DFT results

Within r²SCAN, Sr2Cu2Al (R-3m) ((0001)-plane biaxial strain: +2.4%, cell clamped out of plane) is found to have an average nearest-neighbour interatomic distance of 2.704 Å, a minimum first-shell distance around Cu of 2.554 Å and a first-shell Cu bond distance (max.) of 2.642 Å. Within r²SCAN, Hf2PdNi3Al2 (P3m1) (under uniaxial strain of -1.5% in the [11-20] direction, other dimensions fixed) is found to have an average nearest-neighbour interatomic distance of 2.485 Å, a minimum first-shell distance around Al of 2.414 Å and a first-shell Al bond distance (max.) of 2.519 Å. ordered NbTe0.25S1.75 (P3m1) ([11-20], [0001] shear strain component = +1.12%) was studied in r2SCAN+D3(BJ), where its average nearest-neighbour interatomic distance equals 2.493 Å, its minimum first-shell distance around Nb equals 2.462 Å and its first-shell Nb bond distance (max.) equals 2.790 Å. Within HSE06, RuGa2 (Fddd) ((001)-plane biaxial strain: +1%, cell clamped out of plane) is found to have an average nearest-neighbour interatomic distance of 2.562 Å, a minimum first-shell distance around Ga of 2.562 Å and a first-shell Ga bond distance (max.) of 2.819 Å. Within r²SCAN, Pb3Sn3Se4Te2 (C2/m) ([010], [001] shear strain component = +4.5%) is found to have an average nearest-neighbour interatomic distance of 3.067 Å, a minimum first-shell distance around Pb of 3.018 Å and a first-shell Pb bond distance (max.) of 3.178 Å. SrPt4Sn (F-43m) (in the unit cell of SrAu4Sn) was studied in PBEsol, where its average nearest-neighbour interatomic distance equals 2.959 Å and its average Pt-site bond length (6 nearest neighbors) equals 2.807 Å. ordered Ga1.5Al0.5NAs (P3m1) (in the unit cell of In3AlN2As2) was studied in r²SCAN, where its average nearest-neighbour interatomic distance equals 2.213 Å. Within rev-vdW-DF2, Sn2WMoS8 (P3m1) (-1.5% uniaxial strain along [1-100], other dimensions held) is found to have an average nearest-neighbour interatomic distance of 2.494 Å, a minimum first-shell distance around Mo of 2.448 Å and a first-shell Mo bond distance (max.) of 2.462 Å. Within r²SCAN, PbPd6Bi (P4/mmm) (in the unit cell of TiPd6Bi) is found to have an average nearest-neighbour interatomic distance of 2.827 Å and an average Pb-site bond length (12 nearest neighbors) of 2.827 Å. rock-salt BaO (Fm-3m) (+4.5% shear strain between [001] and [110]) was studied in HSE06, where its average nearest-neighbour interatomic distance equals 2.765 Å, its minimum first-shell distance around O equals 2.765 Å and its first-shell O bond distance (max.) equals 2.765 Å. Within r²SCAN, SrAl6 (P4/mmm) (on the lattice of SrGa6) is found to have an average nearest-neighbour interatomic distance of 2.601 Å and a mean distance between the Al site and its first-shell neighbors of 2.551 Å. Within PBEsol, WPt2Co (Cmcm) (on the lattice of WRh2Co) is found to have an average nearest-neighbour interatomic distance of 2.570 Å and an average Pt-site bond length (12 nearest neighbors) of 2.650 Å. Sr2GeO2Se2 (C2/m) (on the lattice of Sr2GeO2S2) was studied in r²SCAN, where its average nearest-neighbour interatomic distance equals 2.205 Å and its average Se-site bond length (2 nearest neighbors) equals 2.629 Å. Ba3CaSn2O9 (P-3m1) (-3% biaxial strain in the (10-10) plane, other dimensions held) was studied in r²SCAN, where its average nearest-neighbour interatomic distance equals 2.202 Å, its minimum first-shell distance around Ba equals 2.896 Å and its first-shell Ba bond distance (max.) equals 3.011 Å. CaSr3Pd (I4mm) (in the unit cell of BaSr3Pd) was studied in r²SCAN, where its average nearest-neighbour interatomic distance equals 2.983 Å and its mean distance between the Ca site and its first-shell neighbors equals 2.856 Å. ZnPd3 (P63/mmc) (on the lattice of MnPd3) was studied in r²SCAN, where its average nearest-neighbour interatomic distance equals 2.742 Å and its average Zn-site bond length (12 nearest neighbors) equals 2.759 Å. CsNa2AsSe4 (I-42m) (in the unit cell of CsNa2SbSe4) was studied in PBEsol, where its average nearest-neighbour interatomic distance equals 2.670 Å and its average As-site bond length (4 nearest neighbors) equals 2.342 Å. Within r²SCAN, Zr6AlSnC2 (Fm-3m) (in the unit cell of Ti6AlSnC2) is found to have an average nearest-neighbour interatomic distance of 2.273 Å and an average Zr-site bond length (2 nearest neighbors) of 2.099 Å. Within r²SCAN, ScPb2TaO6 (P4/mmm) (in the unit cell of ScPb2VO6) is found to have an average nearest-neighbour interatomic distance of 2.106 Å and an average Ta-site bond length (6 nearest neighbors) of 1.973 Å. TiPt2Se4Te2 (Cm) (on the lattice of ZrPt2Se4Te2) was studied in r2SCAN+D3(BJ), where its average nearest-neighbour interatomic distance equals 2.548 Å and its average Ti-site bond length (8 nearest neighbors) equals 2.811 Å. Al3SbSeS2 (Cm) (in the unit cell of Al3AsSeS2) was studied in r2SCAN+rVV10, where its average nearest-neighbour interatomic distance equals 2.341 Å and its average Sb-site bond length (4 nearest neighbors) equals 2.772 Å. NiV2Ge2 (C2/m) (on the lattice of NiTi2Ge2) was studied in r²SCAN, where its average nearest-neighbour interatomic distance equals 2.420 Å and its mean distance between the V site and its first-shell neighbors equals 2.779 Å. Ni3In (I4/mmm) was studied in r²SCAN, where its average nearest-neighbour interatomic distance equals 2.584 Å, its length of lattice vector a equals 3.800 Å, its cell length c equals 7.003 Å and its average In-site bond length (12 nearest neighbors) equals 2.618 Å. Within HSE06, Y4Ti3O12 (R-3) (in the unit cell of La4Ti3O12) is found to have an average nearest-neighbour interatomic distance of 2.031 Å and a mean distance between the Y site and its first-shell neighbors of 2.483 Å.